Simulation summary

LaZrN2 [R-3m, no. 166], neutral C interstitial, 28-atom cell, μi = μi(pure element) / MACE-MPA-0 (machine-learned potential) / formation energy: 3.14 eV
CoNiGe4 [Fmmm, no. 69], Si at the Ge position, 1 out of 16 / GGA-PBEsol / substitution energy: -0.26 eV
Cu4Hg2Si2Te5S3 [P1] / HSE / average distance d_avg from Te to the 4 nearest atoms: 2.631 Å
pyrite-type SnO2, Mo at the Sn position, 12.5% Mo doping / BEEF-vdW (remark: doubtful: the moment doesn't fit the electron count, so bands are partly filled on this k-mesh) / total magnetic moment per cell: 1.72 μB / largest on-site spin moment: 1.390 μB
Ru4BeSn7 [Cm, no. 8], middle pair / HSE12s (remark: doubtful: it includes the strain energy of another functional's geometry) / binding energy Eb of the defect pair (negative for attraction): -0.372 eV
InGa4PAs4 (11-20) [R3m, no. 160], film 8.1 angstroms in thickness / HSE / calculated minimum direct band gap: 1.951 eV
TiSiO4 [P6_3mc, no. 186] / MACE-MPA-0 (machine-learned potential) (remark: without LO-TO splitting) / top zone-centre optical mode: 1063 cm^-1
TiV3C2P2 [P3m1, no. 156], As at the P position (next to 3 Ti and 3 V), 1 out of 8 / GGA-PBEsol / DOS within ~0.4 eV of EF: 0.390 states/eV per atom
Sr2Pd [I4/mmm], Au substituting for Pd, 1 in 9 / SOGGA / DOS within ~0.4 eV of EF: 0.673 states/eV per atom
NbRuNiAl [I-4m2] / r²SCAN+rVV10 / DOS within ~0.2 eV of EF: 0.604 states/eV per atom / average Fermi velocity: 2.496 10⁵ m/s
K4PdP2S8 [P-1, no. 2], O at the S position (site 4 of 4), 1 out of 16 / r²SCAN / calculated widest band gap in the vicinity of the Fermi level: 1.880 eV / calculated energy gap between occupied and unoccupied states: 1.880 eV
Sn4Ge4Se5Te3 [Pm], sheet, 2 layers / r²SCAN+rVV10 (remark: doubtful: the cells may differ in a second way, such as a distortion that only some of them made, so their differences needn't come from the stated change) / energy of cleavage: 0.55 J m⁻²